Calculations on a defect pair of a zirconium atom occupying an aluminum lattice site and an aluminum monovacancy in AlN (charge 0, spin 1, about Cs symmetry, nucleus: Al with 4 N at 1.87 to 1.89 Å, 1.87 Å from the atom with the most spin, mean of 2 alike, the lower in isotropic coupling's size of 2 such) with PBEsol on HSE06 geometries (remark: the isotropic part lacks core polarization) yield a ²⁷Al isotropic hyperfine coupling constant of -12.4 MHz and a ²⁷Al anisotropic hyperfine constant b (A∥ = a + 2b) of 0.55 MHz. With HSE06 hybrid DFT, we obtain for a defect pair of a fluorine atom occupying an oxygen lattice site and a hafnium atom occupying an aluminum lattice site in α-Al2O3 (R-3c, rhombohedral) (charge +1, spin 1/2, about C1 symmetry, nucleus: Al with 6 O at 1.81 to 1.99 Å, 3.55 Å from the atom with the most spin) (remark: the isotropic part lacks core polarization) a ²⁷Al isotropic hyperfine coupling constant of 21.6 MHz and a ²⁷Al anisotropic hyperfine constant b (A∥ = a + 2b) of 1.31 MHz.